Simulation summary

[rev-vdW-DF2//r²SCAN+rVV10] 4H-SiC(000-1):H (1 ML H on the top C layer) after substitution of 6.1 H nm⁻² by Cl, removal of one surface atom as SiCl4(g), 0.98 nm² surface cell (remark: not checked against measurements; an upper bound; on the hexagonally stacked one of this polytype's two terraces): removal energy (at the easiest site found, with any ligands taken from the surface) = 3.44 eV
[r²SCAN+rVV10] Cl adsorbed on clean Pd(111), coverage 3.8 nm⁻², removal of one surface atom as PdCl2(g), 0.79 nm² surface cell (remark: not checked against measurements; an upper bound; its electronic state is in doubt; r2SCAN+rVV10's magnetism here may be an artefact): removal energy (at the easiest site found, with any ligands taken from the surface) = 6.04 eV
[r²SCAN+rVV10] fluorinated HfO2(-111) (monoclinic, rearranged, with F) + 3.1 adsorbed HF per nm², removal of one surface atom as H2O(g), 1.31 nm² surface cell (remark: not checked against measurements; a rebuilt layer, which a real surface needn't reach; an upper bound): removal energy (at the easiest site found, with any ligands taken from the surface) = 1.44 eV
[r²SCAN+rVV10] asymmetric-dimer Si0.5Ge0.5(100)-p(2×2) dosed from the pristine state to 6.5 adsorbed F per nm², removal of one surface atom as SiF4(g), 1.23 nm² surface cell (remark: not checked against measurements; a rebuilt layer, which a real surface needn't reach; an upper bound; one random arrangement of the alloy): removal energy (at the easiest site found, with any ligands taken from the surface) = 1.70 eV
[RPBE//r²SCAN+rVV10] α-Al2O3(0001) (initially bare) after replacement of 10.2 O/nm² with 2 F per O, removal of one surface atom as AlF3(g), 1.37 nm² surface cell (remark: not checked against measurements; a rebuilt layer, which a real surface needn't reach; an upper bound): removal energy (at the easiest site found, with any ligands taken from the surface) = 2.30 eV
[r²SCAN+rVV10] Ge(111) with a full top-site H termination (one H per top Ge atom) after adsorbing 4.8 H per nm², removal of one surface atom as GeH4(g), 1.25 nm² surface cell (remark: not checked against measurements; a rebuilt layer, which a real surface needn't reach; an upper bound): removal energy (at the easiest site found, with any ligands taken from the surface) = 1.46 eV
[r²SCAN+rVV10] initially clean Si(100)-p(2×2) with buckled dimers after adsorption of 10.2 I atoms per nm², removal of one surface atom as SiI2(g), 1.18 nm² surface cell (remark: not checked against measurements; a rebuilt layer, which a real surface needn't reach; an upper bound): removal energy (at the easiest site found, with any ligands taken from the surface) = 1.24 eV
[rev-vdW-DF2//r²SCAN+rVV10] GaN(10-10), with one OH on each top Ga and one H on each top N, after replacing 6.1 OH per nm² by F, removal of one surface atom as GaF3(g), 0.99 nm² cell (remark: not checked against measurements; an upper bound): removal energy (at the easiest site found, with any ligands taken from the surface) = 6.57 eV
[rev-vdW-DF2//r²SCAN+rVV10] O adsorbed on clean Ag(111), coverage 4.6 nm⁻², removal of one surface atom as Ag(g), 0.86 nm² surface cell (remark: not checked against measurements; a rebuilt layer, which a real surface needn't reach; an upper bound): removal energy (at the easiest site found, with any ligands taken from the surface) = 2.99 eV
[r²SCAN+rVV10] N adsorbed on clean Rh(111), coverage 1.3 nm⁻², removal of one surface atom as Rh(g), 0.75 nm² surface cell (remark: not checked against measurements; an upper bound; its electronic state is in doubt; r2SCAN+rVV10's magnetism here may be an artefact): removal energy (at the easiest site found, with any ligands taken from the surface) = 7.57 eV
[r²SCAN+rVV10] β-Si3N4(10-10) with 4.5 NH2 and 4.5 NH per nm², after adsorbing 0.8 HCl per nm², removal of one surface atom as NH3(g), 1.32 nm² cell (remark: not checked against measurements; an upper bound): removal energy (at the easiest site found, with any ligands taken from the surface) = 1.42 eV
[rev-vdW-DF2//r²SCAN+rVV10] hydroxylated anatase TiO2(001), with 4.7 terminal OH per nm², after adsorbing 4.7 HF per nm², removal of one surface atom as TiF4(g), 1.28 nm² cell (remark: not checked against measurements; a rebuilt layer, which a real surface needn't reach; an upper bound): removal energy (at the easiest site found, with any ligands taken from the surface) = 3.43 eV